{"compound": "O vacancy near the interface of orthorhombic HfO2(100) on amorphous SiO2", "system": "4.5 Å into the orthorhombic HfO2 from interface 1, at a site bonded to 3 Hf", "method": "HSE06", "remark": "one site in one model; this method missed its lab check", "transition level above valence band of orthorhombic HfO2 (+1/0) [eV]": 4.22, "transition level below conduction band of orthorhombic HfO2 (+1/0) [eV]": 1.81, "transition level above valence band of amorphous SiO2 (+1/0) [eV]": 4.80, "transition level below conduction band of amorphous SiO2 (+1/0) [eV]": 2.67, "transition level above valence band of orthorhombic HfO2 (0/-2) [eV]": 5.34, "transition level below conduction band of orthorhombic HfO2 (0/-2) [eV]": 0.69}
{"compound": "interstitial H near the interface of orthorhombic HfO2(100) on amorphous Al2O3", "system": "3.5 Å into the amorphous Al2O3 from interface 1, bonded to 1 O at charge +1, bonded to 2 Al at charge -1", "method": "HSE06", "remark": "one site in one model; a metastable level; its depth differs with its charge; this method missed its lab check", "transition level above valence band of orthorhombic HfO2 (+1/0) [eV]": 5.77, "transition level below conduction band of orthorhombic HfO2 (+1/0) [eV]": 0.27, "transition level above valence band of amorphous Al2O3 (+1/0) [eV]": 5.33, "transition level below conduction band of amorphous Al2O3 (+1/0) [eV]": 0.11}